Within r2SCAN meta-GGA, intermetallic MgZr$_{6}$Zn$_{5}$ (Immm) is found to have a Zr 4d projected DOS at the Fermi level (states/eV per Zr atom) of 0.32 and a Zn 3d projected DOS at the Fermi level (states/eV per Zn atom) of 0.005.
intermetallic LaFe$_{9}$Al$_{4}$ (I4/mcm) was studied in r2SCAN meta-GGA, where its La 5d projected DOS at the Fermi level (states/eV per La atom) equals 0.69, its La 4f projected DOS at the Fermi level (states/eV per La atom) equals 0.097, its Fe 3d projected DOS at the Fermi level (states/eV per Fe atom) equals 0.62 and its Al 3p projected DOS at the Fermi level (states/eV per Al atom) equals 0.35.
intermetallic Y$_{2}$MgCo$_{2}$ (C2/c) was studied in r2SCAN meta-GGA, where its Y 4d projected DOS at the Fermi level (states/eV per Y atom) equals 0.33 and its Co 3d projected DOS at the Fermi level (states/eV per Co atom) equals 0.38.
strontium iridium tin germanide (Sr$_{2}$Ir$_{4}$Sn$_{3}$Ge) (P$\bar{4}$m2) was studied in r2SCAN meta-GGA, where its Sr 4d projected DOS at the Fermi level (states/eV per Sr atom) equals 0.36, its Ir 5d projected DOS at the Fermi level (states/eV per Ir atom) equals 0.44, its Sn 5s projected DOS at the Fermi level (states/eV per Sn atom) equals 0.056, its Sn 5p projected DOS at the Fermi level (states/eV per Sn atom) equals 0.33, its Ge 4s projected DOS at the Fermi level (states/eV per Ge atom) equals 0.047 and its Ge 4p projected DOS at the Fermi level (states/eV per Ge atom) equals 0.49.
intermetallic La$_{8}$Ag$_{2}$Sn (C2/m) was studied in r2SCAN meta-GGA, where its La 5d projected DOS at the Fermi level (states/eV per La atom) equals 1.08, its La 4f projected DOS at the Fermi level (states/eV per La atom) equals 0.11, its Ag 4d projected DOS at the Fermi level (states/eV per Ag atom) equals 0.066, its Sn 5s projected DOS at the Fermi level (states/eV per Sn atom) equals 0.019 and its Sn 5p projected DOS at the Fermi level (states/eV per Sn atom) equals 0.28.
Within r2SCAN meta-GGA, yttrium platinum germanide (YPtGe$_{2}$) (Immm) is found to have an Y 4d projected DOS at the Fermi level (states/eV per Y atom) of 0.39, a Pt 5d projected DOS at the Fermi level (states/eV per Pt atom) of 0.15, a Ge 4s projected DOS at the Fermi level (states/eV per Ge atom) of 0.029 and a Ge 4p projected DOS at the Fermi level (states/eV per Ge atom) of 0.19.
Within r2SCAN+rVV10, PtBi2 (P31m) is found to have a Pt 5d projected DOS at the Fermi level (states/eV per Pt atom) of 0.15, a Bi 6s projected DOS at the Fermi level (states/eV per Bi atom) of 0.021 and a Bi 6p projected DOS at the Fermi level (states/eV per Bi atom) of 0.33.
Within r2SCAN meta-GGA, Zr5C4O (Immm) is found to have a Zr 4d projected DOS at the Fermi level (states/eV per Zr atom) of 0.29, a C 2p projected DOS at the Fermi level (states/eV per C atom) of 0.10 and an O 2p projected DOS at the Fermi level (states/eV per O atom) of 0.059.
La2Ce3YN6 (C2/m) was studied in r2SCAN meta-GGA, where its La 5d projected DOS at the Fermi level (states/eV per La atom) equals 0.33, its La 4f projected DOS at the Fermi level (states/eV per La atom) equals 0.031, its Ce 5d projected DOS at the Fermi level (states/eV per Ce atom) equals 0.18, its Ce 4f projected DOS at the Fermi level (states/eV per Ce atom) equals 1.66, its Y 4d projected DOS at the Fermi level (states/eV per Y atom) equals 0.22 and its N 2p projected DOS at the Fermi level (states/eV per N atom) equals 0.029.
intermetallic Hf$_{2}$MnFe (P4/mmm) was studied in r2SCAN meta-GGA, where its Hf 5d projected DOS at the Fermi level (states/eV per Hf atom) equals 0.69, its Mn 3d projected DOS at the Fermi level (states/eV per Mn atom) equals 1.41 and its Fe 3d projected DOS at the Fermi level (states/eV per Fe atom) equals 0.80.
Within r2SCAN meta-GGA, intermetallic LaIrAuAl$_{5}$ (Imm2) is found to have a La 5d projected DOS at the Fermi level (states/eV per La atom) of 0.43, a La 4f projected DOS at the Fermi level (states/eV per La atom) of 0.11, an Ir 5d projected DOS at the Fermi level (states/eV per Ir atom) of 0.31, an Au 5d projected DOS at the Fermi level (states/eV per Au atom) of 0.066 and an Al 3p projected DOS at the Fermi level (states/eV per Al atom) of 0.20.
Within r2SCAN meta-GGA, intermetallic Mg$_{3}$Ga$_{3}$Sn (P6$_{3}$/m) is found to have a Ga 4s projected DOS at the Fermi level (states/eV per Ga atom) of 0.11, a Ga 4p projected DOS at the Fermi level (states/eV per Ga atom) of 0.42, a Sn 5s projected DOS at the Fermi level (states/eV per Sn atom) of 0.049 and a Sn 5p projected DOS at the Fermi level (states/eV per Sn atom) of 0.48.